Task: estimate the DD-RSH-CAM result for Ni_i in orthorhombic disilicon dinitride oxide in Cmc21, no. 36 (remark: a lower state may be missing; a charge may not be stable; the carriers may be the host's own; this method missed its lab check).
Answer: lowest stable charge -3 e

Task: estimate the HSE result for Ta_Ga in CuAu-ordered GaAlAs2 (an ordered alloy).
Answer: lowest stable charge 0.00 e

Task: estimate the DD-RSH-CAM result for Si_Zr in triclinic HZO in P-1, no. 2 (an ordered alloy).
Answer: lowest stable charge -2 e

Q: What does HSE give for N_Sb in zinc-blende gallium antimonide in F-43m, no. 216?
A: The lowest stable charge is -1 e.

Q: What does HSE give for Fe on Al's site in α-AlF3 in R-3c (remark: a further charge may be stable; this method missed its lab check)?
A: The lowest stable charge is -1 e.

Task: estimate the HSE result for Gd_Al in α-alumina.
Answer: lowest stable charge 0.00 e

Q: What does r²SCAN+rVV10 with HSE06 band edges give for Hf_Zn in zinc-blende ZnTe (remark: a charge may not be stable)?
A: The lowest stable charge is -2 e.

Q: What does r²SCAN with HSE06 band edges give for Cu on Mg's site in MgO in Fm-3m (remark: this method missed its lab check)?
A: The lowest stable charge is -1 e.

Q: What does DD-RSH-CAM give for interstitial B in β-MoSi2 in P6222 (remark: a lower state may be missing; this method missed its lab check)?
A: The lowest stable charge is 0.00 e.

Task: estimate the HSE result for interstitial Si in ZrO2 in P42/nmc (remark: a further charge may be stable; a lower state may be missing; the guest may have taken a host atom's site; this method missed its lab check).
Answer: lowest stable charge 0.00 e

Q: What does HSE give for Au_i in cassiterite (tin dioxide) (remark: a lower state may be missing; a further charge may be stable; this method missed its lab check)?
A: The lowest stable charge is 0.00 e.

Task: estimate the HSE result for La on Si's site in 4H-SiC in P63mc (on the 2a site with 4 C neighbours at a mean 1.88 Å) (remark: not checked against measurements).
Answer: lowest stable charge -1 e

Q: What does DD-RSH-CAM give for Pt_i in zinc-blende gallium arsenide (remark: a lower state may be missing; a further charge may be stable; this method missed its lab check)?
A: The lowest stable charge is 0.00 e.

Task: estimate the DD-RSH-CAM result for Nb_Si in α-quartz silica (remark: a charge may not be stable; this method missed its lab check).
Answer: lowest stable charge -3 e

Task: estimate the r²SCAN+rVV10 with HSE06 band edges result for Sb on Se's site in wurtzite CdSe in P63mc (remark: a further charge may be stable; this method missed its lab check).
Answer: lowest stable charge -1 e

Q: What does HSE give for I_Ge in tetragonal GeSi3 in P-4m2, no. 115 (an ordered alloy) (remark: this method missed its lab check)?
A: The lowest stable charge is 0.00 e.

Q: What does r²SCAN+rVV10 with HSE06 band edges give for Ga_W in 2H-tungsten diselenide (remark: a charge may not be stable; this method missed its lab check)?
A: The lowest stable charge is -3 e.

Task: estimate the DD-RSH-CAM result for B_i in wurtzite beryllium oxide (remark: a lower state may be missing; this method missed its lab check).
Answer: lowest stable charge -3 e

Q: What does DD-RSH-CAM give for Bi_In in monoclinic InAl7N8 in Cm, no. 8 (an ordered alloy) (remark: a charge may not be stable)?
A: The lowest stable charge is -1 e.

Q: What does r²SCAN with HSE06 band edges give for As_O in anatase titanium dioxide in I41/amd, no. 141 (remark: a charge may not be stable; a further charge may be stable; this method missed its lab check)?
A: The lowest stable charge is -1 e.

Q: What does DD-RSH-CAM give for Mo_i in cubic In3AlAs4 in P-43m, no. 215 (an ordered alloy) (remark: a lower state may be missing; a further charge may be stable; this method missed its lab check)?
A: The lowest stable charge is 0.00 e.

Task: estimate the r²SCAN+rVV10 with HSE06 band edges result for C_i in cubic In4AsP3 in P-43m, no. 215 (an ordered alloy) (remark: a lower state may be missing).
Answer: lowest stable charge 0.00 e

Q: What does r²SCAN+rVV10 with HSE06 band edges give for B_i in triclinic Ge4Se3S in P-1, no. 2 (an ordered alloy) (remark: a lower state may be missing)?
A: The lowest stable charge is -3 e.

Task: estimate the r²SCAN+rVV10 with HSE06 band edges result for interstitial Ta in alpha-SnO in P4/nmm (remark: a lower state may be missing; this method missed its lab check).
Answer: lowest stable charge 0.00 e